crystal; case; theory; remark; +3/+2 CTL referenced to the 4H-SiC VBM [eV]; E_CBM − ε(+3/+2) in 4H-SiC [eV]; E(+3/+2) − E_V, with E_V of amorphous SiO2 [eV]; (+3/+2) charge transition level below the CBM of amorphous SiO2 [eV]
Si on C's site near the interface of nitrided SiO2 on the polar faces of 4H-SiC; 3.1 Å into the 4H-SiC from interface 2, the C face, (000-1), of 4H-SiC against nitrided SiO2, at a site bonded to 4 Si; HSE06; "one site in one model; a metastable level; includes a wider rearrangement of the stack; not converged with the cell's size; a broken-symmetry spin state; this method missed its lab check"; 0.35; 2.78; 2.66; 4.81